DFT results

- WO3 [P2_1/c, monoclinic], Fe in an interstitial position: r2SCAN with HSE06 band edges (remark: a lower state may be missing; less sure for a partly filled d or f shell; the host's gap is unsure) transition level above valence band (+3/+2) 2.51 eV, transition level below conduction band (+3/+2) 0.60 eV